orthorhombic Ba2O4Si in No. 62, Cr-for-Si substitution (CrSi), 1 in every 4 substituted; r2SCAN+rVV10; total spin magnetic moment of the cell 2 μ_B; maximum site-projected spin moment 1.545 μ_B
NbO5Ta in No. 129; r2SCAN; onset of the high-absorption region (α ≥ 10/μm) 4.263 eV; optical reflectivity at a wavelength of 589 nm 15.03 %; index of refraction n for 589 nm light 2.266; imaginary refractive index (589 nm) 0.000; index of refraction n for 193 nm light 2.120; imaginary refractive index (193 nm) 1.428
Fe4Si4Y3 in No. 217, neutral Y vacancy (VY), supercell size: 33 atoms; r2SCAN; average displacement of first-nearest-neighbor atoms away from the defect site -0.073 Å; maximum atomic displacement in the host lattice 0.131 Å
Ba3S7Ti2 in No. 139, Cl-for-S substitution (ClS) (site 3 of 3), 1 in every 14 substituted; r2SCAN; lattice parameter a 4.812 Å; unit-cell edge length c 25.30 Å; ⟨d⟩ from the doped site to its 2 NNs 2.551 Å; relative change in mean atomic volume 0.514 %
Pt3Cu7 in P-1, neutral Cu vacancy (site 1 of 4), 30-atom cell, Pt-rich; r2SCAN; defect formation enthalpy ΔHf 1.15 eV
HfN4Ti2Zr in No. 166, (11-20) surface, slab thickness = 4.7 Å; PBEsol; specific surface energy 3.03 J/m²
GeMg2PtSr in No. 107; r2SCAN+SOC (remark: doubtful: it includes the strain energy of another functional's geometry); ΔEf -0.69 eV/atom
CrNi3 in No. 123, Pt-for-Ni substitution (PtNi) (next to 12 Ni), 1 in every 27 substituted; MACE-MPA-0 (machine-learned potential); substitutional energy -0.11 eV
AuCsF6 in No. 148, (11-20) surface, slab thickness = 8.0 Å; HISS; calculated bandgap 5.56 eV
TiMo3 in Cmmm; WC (remark: doubtful: it includes the strain energy of another functional's geometry); ΔEf -0.07 eV/atom
Ag2AsS3 in No. 8, Te-for-S substitution (TeS) (next to 2 Ag and 2 As), 1 in every 15 substituted; vdW-DF-cx; density of states within about 0.4 eV of the Fermi energy 0.282 states/eV per atom
CoNi4 in No. 87, (110) surface, slab thickness = 3.9 Å; r2SCAN+rVV10; density of states within about 0.2 eV of the Fermi energy 0.835 states/eV per atom; spin polarisation near the Fermi level -72.74 %; maximum site-projected spin moment 2.088 μ_B